AgAsO2 (space group C2/m, monoclinic); SevenNet-0 (machine-learned potential); Hill-averaged shear modulus GH 10.78 GPa; Hill-averaged Young's modulus 27.54 GPa; Poisson's ratio (Voigt–Reuss–Hill average) 0.278; aggregate compressional wave velocity VP 2.612 km/s; isotropic aggregate VS 1.449 km/s; Debye characteristic temperature from elastic data 185.6 K